| Compound | Space group | Method | Remark | Result | expt. |
|---|---|---|---|---|---|
| Bi1 Co1 Zr1 | No. 216 | GW (G₀W₀@r²SCAN) | - | calculated smallest direct gap 1.71 eV; quasiparticle residue at the top of the valence band 0.68; Z(CBM) 0.70; bandgap calculated with spin–orbit coupling (SOC) 1.08 eV; calculated E_g^dir (with SOC) 1.63 eV | - |
| Ca1 Mo1 N2 O1 | No. 1 | HSE06 | - | calculated smallest direct gap 1.96 eV; bandgap calculated with spin–orbit coupling (SOC) 1.88 eV | - |
| O3 Tb2 | No. 164 | HSE06 | 4f levels left out | calculated smallest direct gap 5.96 eV | O3 Tb2 (Ia-3): band gap = 3.8 eV |
| F8 K2 Pd1 | No. 12 | HSE06 | - | calculated smallest direct gap 0.21 eV | - |